r2SCAN+U gives Mn2InW3Se8 in Cm (remark: relaxed again into space group C2/m, with a volume 10% larger than its try's; without LO-TO splitting) a highest zone-center phonon frequency of 225 cm⁻¹.
r2SCAN gives SrIn2N2 in R-3m a shear modulus of 61 GPa and a Young's modulus of 153 GPa.